Calculated properties

compound & case & functional & remark & quadrupole coupling C_Q of ¹⁷O [MHz] \\
\hline
amorphous InGaZnO4 & O atom (bonded to 3 In and 1 Ga; 3.37 Å from the defect) at an O vacancy holding one H (charge +1; as H on metal; the missing O was bonded to 3 In and 1 Ga; nearest metals In at 2.1 Å, In at 2.2 Å, Ga at 2.3 Å, In at 2.3 Å and Ga at 3.3 Å) & HSE06 on r2SCAN geometries & such values missed their lab check; a learned potential made the glass & -2.12 \\